Crystal, Space group, Case, Functional, Remark, Result
the reaction H2O* → OH* + H* on Si-terminated PtSi(011) (axes b < a < c) precovered with 7.6 O per nm², -, 1.58 nm² cell, harmonic transition-state theory on r2SCAN+rVV10//rev-vdW-DF2, "the same calculation in rev-vdW-DF2 missed its lab check on clean surfaces' barriers; the layer has a lower arrangement that the search missed; the surface itself rearranges; counts from the reactant's rearranged layer; may include a further rebuilding of the surface; any barrier to entering the layer is left out; may be too fast, as any rise to the separated fragments isn't counted", "log10 of the reaction probability per collision from the gas (300 °C, if the layer doesn't block it) -0.1"
OsSi, Pm-3m, "antisite disorder, long-range order parameter 0.75, where 1 is ordered and 0 random, begun with parallel moments, atoms at rest, averaged over directions", LDA + Kubo-Greenwood on PBEsol geometries, "not checked against measurements; the true value may be far higher, owing to localization; run without spin, though such a defect may be magnetic; spin-orbit coupling, which is left out, would probably raise it; the lattice partly rebuilt itself on relaxing; relaxed without spin", residual resistivity of one spin channel alone (spin parallel to the starting moments) 570 μΩ cm; residual resistivity of one spin channel alone (spin antiparallel to the starting moments) 570 μΩ cm